DFT results

Calculations on the (10-10) surface plane of Na6Cd2O8 (P-6m2, hexagonal) with r2SCAN+rVV10 (remark: may be polar) yield a surface formation energy of 0.92 J m-2.
With r2SCAN+rVV10, we obtain for the (100) surface plane of AgAsS (Pnma, orthorhombic) a surface formation energy of 0.43 J m-2.
Calculations on the (11-21) surface plane of zirconium oxide (Zr3O) (P6_222, hexagonal) with r2SCAN yield a surface formation energy of 1.92 J m-2.
Calculations on the (10-14) surface plane of lanthanum rhodium germanide (La2Rh3Ge) (R-3m, rhombohedral) with PBEsol yield a surface formation energy of 1.46 J m-2.
With r2SCAN, we obtain for the (101) surface plane of TaNb7Mn16Sn8 intermetallic (I4mm, tetragonal) a surface formation energy of 1.43 J m-2.
Calculations on the (100) surface plane of KSbTe2 (C2/c, monoclinic) with r2SCAN+rVV10 (remark: perhaps lowered by a distortion) yield a surface formation energy of 0.26 J m-2.
With r2SCAN, we obtain for the (10-10) surface of YFe3Si2 (P6/mmm) a surface formation energy of 1.99 J m-2.
Calculations on the (110) surface plane of vanadium manganese carbide (V3Mn6C) (I4/mmm, tetragonal) with r2SCAN yield a surface formation energy of 1.87 J m-2.
Calculations on the (103) surface plane of cerium magnesium scandium nitride (CeMgScN3) (Imm2, orthorhombic) with r2SCAN yield a surface formation energy of 0.86 J m-2.
With r2SCAN, we obtain for the (101) surface plane of beryllium vanadium oxide (BeV2O6) (P2, monoclinic) a surface formation energy of 0.67 J m-2.
Calculations on the (310) surface plane of SiO2 (Cmc2_1, orthorhombic) with r2SCAN+rVV10 yield a surface formation energy of 1.68 J m-2. In the lab, SiO2 (amorphous) shows a mean surface energy of 0.259 J/m² (296 K, heat of solution).
With r2SCAN, we obtain for the (001) surface plane of gadolinium chromium sulfide (Gd2Cr3S12) (P-1, triclinic) a surface formation energy of 0.18 J m-2.
With r2SCAN, we obtain for the (10-14) surface plane of Nb3V2Mn7 intermetallic (R3m, rhombohedral) a surface formation energy of 2.43 J m-2.
Calculations on the (100) surface of Ba3SrHf2Re2O12 (Pn-3m) with r2SCAN (remark: may be polar) yield a surface formation energy of 1.35 J m-2.
Calculations on the (101) surface of LiZnCo4Mo2N8 (P-42m) with r2SCAN yield a surface formation energy of 1.29 J m-2.
With r2SCAN+rVV10, we obtain for the (21-31) surface of AgCu3S8 (R-3) a surface formation energy of 0.60 J m-2.